rev-vdW-DF2 run on gallium trichloride [P-1, #2], P = 8 GPa finished: onset of strong absorption (10 per μm) = 4.164 eV, reflectance at 589 nm = 14.40 %, refractive index at 589 nm = 2.223, extinction coefficient at 589 nm = 0.000, refractive index at 193 nm = 2.596, extinction coefficient at 193 nm = 0.480
SCAN+rVV10 run on magnesium cyanamide [R-3m, #166], -1.5% (11-20) biaxial strain finished: hole mass (harmonic mean over directions) = 1.180 m_e